Computed values

F(ads) on Mo(110) predosed with N to 8.0 atoms per nm², in-plane cell area 1.12 nm² / rev-vdW-DF2 / minimum adsorbate–surface F–Mo distance 2.11 Å